Calculated properties

| crystal | space group | case | theory | result |
|---|---|---|---|---|
| SnPt3S3Se3Te2 | Pm | - | GGA-PBEsol | formation energy -0.35 eV/atom |
| GaAl2As2Sb | P3m1 | neutral gallium-on-aluminum antisite (next to 1 As and 3 Sb), 24-atom cell, from the pure elements | DFT-LDA | formation energy 0.06 eV |
| GeSi5(11-20) | P3m1 | 7.8 Å film, hydrogen-capped | WC | ionization energy 4.65 eV |
| HgZnTe2 | P3m1 | (11-20) surface, 4.5 Å film | GGA-PBE | surface energy 0.09 J/m2 |